First-principles data

Calculations on the ligand transfer O* + TaF5 → O-TaF4* + F*, which hands F to a top Mg atom (originally bonded to 5 O) on bare MgO(100) surface (cell area 1.41 nm²) with r²SCAN+rVV10 yield a length of the newly formed F-Mg bond in the product of 1.99 angstrom and a length of the newly formed Ta-O bond in the product of 1.98 angstrom.